Simulation summary

According to transition-state theory on HSE06-D3(BJ)//r2SCAN+rVV10, the etch step (*Si)2(*SiF)SiF + HF(g) → (*Si)(*SiF)SiF2 + *SiH (HF breaking the Si-Si back bond; biaxially strained by +2%) on Si(100)-(2×1):F with one F per dimer atom (simulation box with 1.23 nm² in-plane area) (remark: r2SCAN+rVV10 missed its lab check on barriers) has a log10 of the rate of crossing the barrier in s⁻¹ (from the gas at 1 Torr, per free site, 25 °C) of -18.0, a log10 of the rate of crossing the barrier in s⁻¹ (from the gas at 1 Torr, per free site, 250 °C) of -9.0, a log10 of the rate of crossing the barrier in s⁻¹ (from the gas at 1 Torr, per free site, 600 °C) of -4.1, a log10 of the rate constant of crossing the barrier in s⁻¹ (from the adsorbed state, 25 °C) of -13.7, a log10 of the rate constant of crossing the barrier in s⁻¹ (from the adsorbed state, 250 °C) of -2.6 and a log10 of the rate constant of crossing the barrier in s⁻¹ (from the adsorbed state, 600 °C) of 3.2.